DFT-PBEsol predicts that CaZnLaAg (P4mm) has an elastic stiffness constant C$_{33}$ of 68.97 GPa, an elastic stiffness constant C$_{44}$ of 29.39 GPa, a direction-averaged ω$_{p}$ of 3.747 eV, a ħω_p,ab of 4.234 eV, a free-carrier plasma energy in the c direction of 2.506 eV and an orientation-averaged ρλ product of 14.80 10⁻¹⁶ Ω m².
DFT-PBEsol gives rhombohedral F$_{3}$O$_{3}$Rb$_{3}$W (R3) an elastic stiffness constant C$_{33}$ of 34.50 GPa, an elastic stiffness constant C$_{44}$ of 16.70 GPa, an isotropic Poisson ratio (VRH) of 0.326, a longitudinal wave velocity of the polycrystalline aggregate of 3.215 km s⁻¹, a shear sound speed (polycrystalline) of 1.633 km s⁻¹ and a Θ$_{D}$ (elastic) of 204.6 K.
DFT-PBEsol predicts that tetragonal CoMn$_{4}$Mo$_{6}$Pd (I4/mmm) has an elastic stiffness constant C$_{33}$ of 398.0 GPa, an elastic stiffness constant C$_{44}$ of 107.9 GPa, an isotropic Poisson ratio (VRH) of 0.332, a longitudinal wave velocity of the polycrystalline aggregate of 6.353 km s⁻¹, a shear sound speed (polycrystalline) of 3.187 km s⁻¹ and a Θ$_{D}$ (elastic) of 449.5 K.
DFT-PBEsol predicts that trigonal CaLa$_{2}$Te$_{3}$ (P$\bar{3}$m1) has an elastic stiffness constant C$_{33}$ of 70.28 GPa, an elastic stiffness constant C$_{44}$ of 43.87 GPa, an isotropic Poisson ratio (VRH) of 0.294, a longitudinal wave velocity of the polycrystalline aggregate of 3.752 km s⁻¹, a shear sound speed (polycrystalline) of 2.028 km s⁻¹ and a Θ$_{D}$ (elastic) of 212.0 K.